Computed values

tetragonal Rh3Nb2Ti in P4/mmm, No. 123 by PBEsol -> B_0 234 GPa
monoclinic Nb4SrBaO12 in P2/m, No. 10 by PBEsol -> B_0 124 GPa
Au7Sn in Fm-3m by PET-MAD-S 1.6 (machine-learned potential) -> B_0 113 GPa
CrMn2Ni in Fm-3m by LDA (remark: doubtful) -> B_0 192 GPa
hexagonal Rh6TiW in P-6m2, No. 187 by MACE-MPA-0 (machine-learned potential) -> B_0 287 GPa
orthorhombic InLaO3 in Imma, No. 74 by PBEsol -> B_0 147 GPa
tetragonal PtNiCo2Zr8 in P422, No. 89 by EAM (force field) -> B_0 128 GPa
double perovskite Ba2YSbO6 in Fm-3m by PBEsol -> B_0 143 GPa
rhombohedral SnB2TiS6 in R-3, No. 148 by PBEsol -> B_0 55 GPa
cubic GaAuZr in F-43m, No. 216 by PET-OMat-S (machine-learned potential) -> B_0 120 GPa
TiTaCo2Ge2 in P4mm by PBEsol -> B_0 198 GPa
orthorhombic TaCa2KO5 in Immm, No. 71 by CAM-B3LYP -> B_0 122 GPa